Simulation summary

## CaCu5-type SrPt₅(101̄1) slab, Pt termination above Pt and SrPt₂
r2SCAN results
electron work function: 4.77 eV

## Heusler Co₂MnSn(111) slab, a half layer of Mn termination above Co
r2SCAN results
electron work function: 3.98 eV